First-principles data

At the HISS level, an O vacancy near the interface of SiO2 on 4H-SiC(1-100) (0.4 Å into the amorphous SiO2 from interface 1, at a site bonded to 2 Si) (remark: one site in one model; shallow levels aren't counted; its rebonding leaves an atom further out short of a bond; involves a charge that breaks a bond of the interface's own) shows a stable charge state at the VBM of 4H-SiC of 2 e and a stable charge state at the CBM of 4H-SiC of -1 e.